MgZn3O4 (P3m1) (+2% uniaxial strain along [0001], other dimensions held) was studied in DFT (PBEsol), where its energy relative to the unstrained cell equals 2.679 meV/atom and its uniaxial stress, positive in tension equals 3.937 GPa.